Calculated properties

Crystal  Space group  System  Functional  Result
BaLiAs  P-6m2, No. 187  -  the study of doping limits (r²SCAN+rVV10, against HSE06's band edges)  upper limit of the Fermi level under n-type doping, measured down from the CBM -0.62 eV; p-type Fermi-level pinning energy above the valence-band maximum -0.28 eV
LiZn2AlSe4  I-4  -  r2SCAN  formation energy -1.05 eV per atom
K5GdO4  Pmmn  interstitial O  r2SCAN  binding energy E_b of one inserted O atom 0.62 eV; partial atomic volume of a single added O atom 5.2 Å³; net cell magnetic moment change ΔM for one added O atom 0.00 μB
Ba–O pair in the 20 nm Ga20In16N36 layer  -  -  HSE06 configuration-coordinate curves, with band edges from PBE+U shifted to HSE06  classical barrier for electron capture 0.231 eV